PBE+D3(BJ) predicts that Pb replacing Mg in Li2Mg (space group Cmcm) (1 out of 12) (remark: doubtful: it includes the strain energy of another functional's geometry) has a substitution energy of -1.27 eV.
LDA predicts that a neutral C interstitial in chromium silicon telluride (space group R-3) (30 atoms per supercell) has a total spin moment ms of the cell of 16 Bohr magnetons and a largest on-site spin moment of 3.502 Bohr magnetons.
PET-OMAD-S+D3(BJ) (machine-learned potential) predicts that Zn2SSe (space group C2) has a mean atomic volume of 20.1 Å³ per atom.
HSE06 predicts that Ti3VO8 (space group Cm) has a largest on-site spin moment of 0.750 Bohr magnetons.